- monoclinic VPtSe2Te2 in No. 10: PBE+D3(BJ) net spin moment 0.25 μ_B/atom
- orthorhombic intermetallic MnFe3 in No. 65: DFT (PBEsol) net spin moment 1.80 μ_B/atom
- Sr2FeO3F in P4/nmm, spins alternating (001) planes: r2SCAN meta-GGA net spin moment 0.00 μ_B/atom
- hexagonal Ni7Ga2Ge2 (nickel gallium germanide) in No. 187: DFT (PBE) net spin moment 0.00 μ_B/atom